{"formula": "amorphous InGaO_x (In/Ga = 1/2)", "case": "Ga atom (bonded to 4 O; 3.90 Å from the defect) at interstitial H (charge +1; as a hydroxyl; nearest metals Ga at 2.4 Å, In at 2.8 Å, Ga at 2.8 Å, In at 3.0 Å and Ga at 3.1 Å)", "xc": "r2SCAN meta-GGA", "remark": "not checked against measurements; a learned potential made the glass; without the cell's charged background, about 0.2 eV higher per unit of positive charge; with the core hole its sign may differ", "Ga 1s BE shift (initial state only) vs. mean Ga BE of the defect-free film [eV]": -0.24, "Ga 1s binding energy shift in the initial-state approximation, relative to the same atom without the defect [eV]": 0.12}